First-principles data

[LDA] monoclinic Hf₃ZrS₆Se₂ (Pm, No. 6), neutral Se vacancy defect (next to 1 Hf and 2 Zr), 24-site supercell (remark: doubtful: the moment doesn't fit the electron count, so bands are partly filled on this k-mesh): net spin magnetic moment per cell = 1.709 μB, highest spin magnetic moment among all atomic sites = 0.242 μB
[r²SCAN] YSeF (Pnma), P substituting for Se, 1 in 8: net spin magnetic moment per cell = 1.002 μB, highest spin magnetic moment among all atomic sites = 0.344 μB
[r²SCAN-L] triclinic scandium zinc vanadium oxide Sc₂ZnVO₆ (P1, No. 1), F dopant on an O site (site 3 of 6), 1 in every 18 substituted: net spin magnetic moment per cell = 4 μB, highest spin magnetic moment among all atomic sites = 1.716 μB
[r²SCAN+rVV10] monoclinic H₂MnP₂O₇ (C2/c, No. 15), Ge dopant on a P site, 1 in every 8 substituted: net spin magnetic moment per cell = 19 μB, highest spin magnetic moment among all atomic sites = 4.316 μB
[HLE16] chalcopyrite CuInS2 (I-42d), Ni substituting for In, 1 in 10: net spin magnetic moment per cell = 2.999 μB, highest spin magnetic moment among all atomic sites = 1.205 μB
[LDA] breyite (CaSiO3) (P-1), Sc substituting for Ca (site 1 of 3), 1 in 6 (remark: doubtful: the moment doesn't fit the electron count, so bands are partly filled on this k-mesh): net spin magnetic moment per cell = 0.759 μB, highest spin magnetic moment among all atomic sites = 0.578 μB
[vdW-DF] Pb3TiSn2O9 (P3m1), neutral Sn vacancy (site 1 of 2), 30-atom cell (remark: doubtful: the moment doesn't fit the electron count, so bands are partly filled on this k-mesh): net spin magnetic moment per cell = 2.502 μB, highest spin magnetic moment among all atomic sites = 0.762 μB
[PBEsol] monoclinic sodium magnesium carbide NaMg₇C₁₂ (C2/m, No. 12), near configuration (remark: doubtful): net spin magnetic moment per cell = 0.443 μB, highest spin magnetic moment among all atomic sites = 0.022 μB, energy change ΔE on forming the pair from isolated defects = -0.038 eV
[r²SCAN+D3(BJ)-ATM] LaTaO4 (Cmc21), Ir substituting for Ta, 1 in 4: net spin magnetic moment per cell = 2 μB, highest spin magnetic moment among all atomic sites = 0.905 μB
[r²SCAN+rVV10] CoPd2Al3 (P4/mmm), Au substituting for Co, 1 in 4 (remark: doubtful): net spin magnetic moment per cell = 3.373 μB
[vdW-DF2] orthorhombic iron(III) phosphate (FePO₄) (C222₁, No. 20), Mn dopant on a Fe site, 1 in every 4 substituted (remark: not the ground state): net spin magnetic moment per cell = 19 μB, highest spin magnetic moment among all atomic sites = 3.938 μB
[DD-RSH-CAM] vacancy-ordered double perovskite potassium hexachlorotitanate(IV) (Fm3̄m, No. 225), neutral Cl vacancy defect, 36-site supercell: net spin magnetic moment per cell = 1 μB, highest spin magnetic moment among all atomic sites = 0.841 μB
[SOGGA] rhombohedral zinc iridium fluoride ZnIrF₆ (R3̄, No. 148), neutral Cu in an interstitial position, 32-site supercell: net spin magnetic moment per cell = 3 μB, highest spin magnetic moment among all atomic sites = 0.491 μB
[PBEsol] orthorhombic uranium palladium sulfide U₂PdS₄ (Fdd2, No. 43), Cu dopant on a Pd site, 1 in every 4 substituted: net spin magnetic moment per cell = 17 μB, highest spin magnetic moment among all atomic sites = 1.828 μB
[r²SCAN+rVV10] wurtzite cadmium(II) telluride (P6₃mc, No. 186), Mn dopant on a Cd site, 1 in every 18 substituted: net spin magnetic moment per cell = 5 μB, highest spin magnetic moment among all atomic sites = 4.526 μB
[PBEsol] monoclinic CsTaP₂O₈ (C2/m, No. 12), Ge dopant on a P site, 1 in every 6 substituted: net spin magnetic moment per cell = 1 μB, highest spin magnetic moment among all atomic sites = 0.341 μB
[r²SCAN+D3(BJ)] NaSrRhF6 (P312), neutral O interstitial, 27-atom cell: net spin magnetic moment per cell = 2 μB, highest spin magnetic moment among all atomic sites = 0.781 μB
[LDA] 4H-zinc(II) sulfide (P6₃mc, No. 186), Hf dopant on a Zn site (site 2 of 2), 1 in every 16 substituted: net spin magnetic moment per cell = 0.006 μB, highest spin magnetic moment among all atomic sites = 0.003 μB
[r²SCAN] LiSr3TaO6 (R-3c), neutral Sr vacancy, 44-atom cell: net spin magnetic moment per cell = 2 μB, highest spin magnetic moment among all atomic sites = 0.178 μB
[PBEsol] monoclinic indium gallium aluminum arsenide In₃GaAl₂As₆ (Cm, No. 8), neutral Al vacancy defect (site 1 of 2), 36-site supercell (remark: doubtful: the moment doesn't fit the electron count, so bands are partly filled on this k-mesh): net spin magnetic moment per cell = 0.638 μB, highest spin magnetic moment among all atomic sites = 0.069 μB
[rVV10] rhombohedral WMoS₂Te₂ (R3m, No. 160), Sb dopant on a Mo site, 1 in every 4 substituted (remark: doubtful: the moment doesn't fit the electron count, so bands are partly filled on this k-mesh): net spin magnetic moment per cell = 0.556 μB, highest spin magnetic moment among all atomic sites = 0.072 μB
[HSE03] VCrPd14 (P4/mmm), neutral Pd vacancy (site 4 of 5), 32-atom cell (remark: doubtful): net spin magnetic moment per cell = 6.046 μB
[AK13] monoclinic strontium calcium hafnium oxide Sr₃CaHf₄O₁₂ (Pm, No. 6), Sc dopant on a Hf site (site 2 of 2), 1 in every 8 substituted: net spin magnetic moment per cell = 1.002 μB, highest spin magnetic moment among all atomic sites = 0.123 μB
[r²SCAN] trigonal cesium lanthanum lead fluoride CsLaPbF₆ (P3, No. 143), neutral interstitial F, 27-site supercell: net spin magnetic moment per cell = 1 μB, highest spin magnetic moment among all atomic sites = 0.218 μB